Simulation summary

Within MACE-MPA-0 (machine-learned potential), CoTiF6 (space group Fm-3m) (remark: not the ground state) is found to have a volume of 15.2 Å^3/atom.